First-principles data

Task: estimate the r2SCAN result for LiAg3Ti2O6 (C2/m, no. 12).
Answer: net spin moment 0.0 μB per atom

Q: What does r²SCAN+U give for natisite-type Li2TiSiO5?
A: The net spin moment is 0.0 μB per atom.

Task: estimate the r²SCAN+rVV10 result for SrZr2N2I4 (P21/m, no. 11).
Answer: net spin moment 0.0 μB per atom

Task: estimate the r²SCAN+rVV10 result for VIBr2 (Ama2, no. 40) (remark: the magnetic order is undecided).
Answer: net spin moment 0.5 μB per atom